titanium orthosilicate in Cmmm, temperature: 300, grain: 20; hybrid DFT (HSE06); lattice thermal conductivity along the c axis at room temperature (BTE, HSE06) 36.03 W/(m K)